Calculated properties

Ru(0001), with a quarter layer of O in hcp hollows (2×2), O atom (in C13H17HfO; bonded to C and Hf) of reacted Hf(MeCp)2Me(OMe) (split into C13H17HfO (on O) and CH3 (on Ru)), coverage 0.57 per nm²; r2SCAN+rVV10 (remark: other products may be lower); r(O-C) 1.40 Å; r(O-Hf) 1.93 Å; vertical offset Δz from the highest non-H atom of the pre-adsorption surface 2.0 Å
hydroxylated anatase TiO2 (001) facet with 4.7 singly coordinated OH groups per nm², O atom (bonded to C and Hf) of intact adsorbed Hf(OMe)4, adsorbed at an areal density of 0.78/nm²; r2SCAN+rVV10 (remark: the real surface's full reconstruction is left out); r(O-C) 1.40 Å; r(O-Hf) 1.92 Å; vertical offset Δz from the highest non-H atom of the pre-adsorption surface 2.1 Å
bare (0001) face of beta-Si3N4, O atom (in CHO; bonded to C, and to Si of the surface) of reacted HCOOH (split into OH (on Si) and CHO (on N and Si)), adsorbed at an areal density of 0.67/nm²; r2SCAN+rVV10 (remark: the surface is metastable, as it has a lower form; other products may be lower); r(O-C) 1.28 Å; adsorbate–substrate bond distance d(O–Si) 1.73 Å; vertical offset Δz from the highest non-H atom of the pre-adsorption surface 0.9 Å
bare (0001)-oriented titanium surface, O atom (in CO; bonded to C, and to 3 Ti of the surface) of the adsorbed product of the step CoCp(CO)2 → Co(C5H5)(CO)* + CO*, adsorbed at an areal density of 0.84/nm²; r2SCAN+rVV10 (remark: the product may have lower forms); r(O-C) 1.37 Å; shortest O–Ti bond length to the surface 2.07 Å; distance from O to the farthest surface Ti atom bonded to it 2.13 Å; vertical offset Δz from the highest non-H atom of the pre-adsorption surface 1.2 Å